Calculated properties

* slab model of the cubic HfO<sub>2</sub> (100) surface (Fm-3m, free-standing, 5 cation layers), pristine surface, fixed symmetry: r²SCAN+rVV10 (remark: not checked against measurements; keeps its phase only while its symmetry is held) average Bader charge on the cations of cation plane 1, counting inwards from the surface (mean of the two sides) 2.59 e, average Bader charge on the cations of cation plane 2, counting inwards from the surface (mean of the two sides) 2.68 e, average Bader charge on the cations of cation plane 3, counting inwards from the surface (mean of the two sides) 2.69 e
* M-phase (P21/c) Hf<sub>0.5</sub>Zr<sub>0.5</sub>O<sub>2</sub> (100) film with 6 layers of metal ions and vacuum on both sides, interleaved Hf and Zr planes, top and bottom surfaces each with 2 H<sub>2</sub>O adsorbed per 27 Å² cell: r²SCAN+rVV10 (remark: not checked against measurements) average Bader charge on the cations of cation plane 1, counting inwards from the surface (mean of the two sides) 2.66 e, average Bader charge on the cations of cation plane 2, counting inwards from the surface (mean of the two sides) 2.66 e, average Bader charge on the cations of cation plane 3, counting inwards from the surface (mean of the two sides) 2.66 e
* freestanding ZrO<sub>2</sub> membrane with (100) faces and 6 cation layers, derived from the polar oIII polymorph (Pca2_1), polar axis along [001], (2×1) surface cell, no adsorbates: r²SCAN+rVV10 (remark: not checked against measurements) average Bader charge on the cations of cation plane 1, counting inwards from the surface (mean of the two sides) 2.60 e, average Bader charge on the cations of cation plane 2, counting inwards from the surface (mean of the two sides) 2.67 e, average Bader charge on the cations of cation plane 3, counting inwards from the surface (mean of the two sides) 2.68 e